monoclinic hafnium oxide (P21/c, no. 14), S(O)-H(i) complex by hybrid DFT (HSE06) (remark: S_O–H_i(+5) may not be converged; a level of S_O–H_i may be missing) → binding energy (positive if they attract) (S_O(+4) + H_i(+1) → S_O–H_i(+5)) -0.53 eV